Simulation summary

Pb2Zr2Se3Te3 (space group Amm2) by DFT (PBE) -> mean atomic volume 35.5 Å³ per atom
cubic TlI by HSE06 hybrid DFT -> calculated band gap E_g 2.06 eV [experimental value: TlI (Cmcm): band gap = 2.8 eV]
monoclinic Ag10 Cu2 Sb1 Sn3 (space group Pm, No. 6), -1.6% strain applied along the [010] axis by DFT (PBEsol) -> electronic DOS in a window of about ±0.4 eV centered on the Fermi energy 0.247 states/eV per atom, strain energy 1.313 meV atom⁻¹, uniaxial stress (tension positive) -1.505 GPa
BaCaTi2O6 (space group P4/mmm), P4/mmm order with 67% unlike pairs by DFT (PBE) (remark: doubtful: it includes the strain energy of another functional's geometry) -> configurational energy (Fm-3m ordering taken as zero) -6.618 meV atom⁻¹
orthorhombic Br3 Cl3 Cs3 K1 Rb2 (space group Cmm2, No. 35), (010) plane strained biaxially by +3.6%, remaining dimensions unchanged by PW91 -> calculated minimum direct energy gap 3.945 eV
hexagonal ZnS, input structure: wurtzite (B4) by GW (G0W0@PBE) -> calculated minimum direct energy gap 3.217 eV [experimental value: band gap = 3.91 eV (2H, 2 K, gap at Gamma)]
Mo2TaN3 (space group P-3m1), at 1.5 GPa by RPBE -> electronic DOS in a window of about ±0.2 eV centered on the Fermi energy 0.553 states/eV per atom
trigonal S2 Se2 V1 W1 (space group P3m1, No. 156) by MS2 -> electronic DOS in a window of about ±0.2 eV centered on the Fermi energy 0.128 states/eV per atom, spin polarization near E_F -48.27 %, highest spin magnetic moment among all atomic sites 0.907 μ_B
orthorhombic Ba1 O6 Sr1 Ti2 (space group Amm2, No. 38), in the unit cell of BaSrHf2O6 by DFT (PBEsol) -> mean distance to the closest neighbouring atom 2.044 angstrom, Ti-site bond length averaged over the 6 nearest neighbours 2.077 angstrom
trigonal Bi1 Ga2 La1 O6 (space group P-3m1, No. 164) by DFT (PBE) -> electron effective mass 0.54 m0
rhombohedral Ag2 Ge1 Li4 Zn1 (space group R3m, No. 160) by DFT (PBEsol) -> unit-cell parameter a 4.374 angstrom, c lattice constant 21.41 angstrom, volumetric mass density 5.358 g/cm^3, mean distance to the closest neighbouring atom 2.643 angstrom, shortest Ge–neighbor distance in the first coordination shell 2.657 angstrom, longest Ge bond length in the first coordination shell 2.683 angstrom
Cu2AsBr (space group P3m1), +1.5% uniaxial strain along [11-20] by SevenNet-0 (machine-learned potential) -> strain energy 0.137 meV atom⁻¹, uniaxial stress (tension positive) 0.147 GPa
WIrO4 (space group Cmmm), -1.6% uniaxial strain along [010] by PET-OMat-S (machine-learned potential) (remark: doubtful: it relaxed to a cell whose proportions differ from the given one's by over 8%) -> mean atomic volume 11.4 Å³ per atom
Ge1 Se1, isolated sheet by PW91 -> orientationally averaged effective hole mass (harmonic average) 0.216 m0
Hf2GeSiO8 (space group Pmmm) by DFT (PBE) -> mean atomic volume 10.8 Å³ per atom
hexagonal ordered Hg0.5Mg0.5Se (space group P63mc, No. 186) by DFT (PBEsol) -> calculated minimum direct energy gap 0.222 eV
tetragonal Au2 O4 Pb1 (space group I41/a, No. 88) by PW91 (remark: doubtful: the gap is so narrow that the bands may be inverted) -> electron effective mass 1.09 m0
Pb2HfTiO6 (space group Fm-3m), +2% biaxial strain in the (001) plane by mBJ (remark: doubtful) -> electron effective mass 1.22 m0
hexagonal Ag2 Mn3 Ni1 O8 (space group P63mc, No. 186) by PBE+U -> unit-cell parameter a 5.944 angstrom, c lattice constant 10.60 angstrom
Sb2S3 (space group C2/m), +1.5% biaxial strain in the (001) plane by PBE+D3(BJ) (remark: without LO-TO splitting) -> top zone-centre optical mode 314 cm^-1
cubic Ir1 O6 Pb2 Sr1 (space group Fm-3m, No. 225) by DFT (PBE) -> electronic DOS in a window of about ±0.2 eV centered on the Fermi energy 0.603 states/eV per atom
orthorhombic F10 In1 K1 V2 (space group Pmma, No. 51) by r2SCAN meta-GGA -> magnetic moment 0.00 μB/atom
FeCo2Pt (space group P-6m2), on the lattice of FeCo2Ni by LAK -> electronic DOS in a window of about ±0.2 eV centered on the Fermi energy 0.534 states/eV per atom, mean Fermi speed 4.526 10⁵ m/s, spin polarization near E_F -57.69 %, highest spin magnetic moment among all atomic sites 2.729 μ_B
monoclinic Ge1 O7 Si1 Y2 (space group Cm, No. 8), +1.5% strain applied along the [001] axis by DFT (PBE) -> mean atomic volume 14.0 Å³ per atom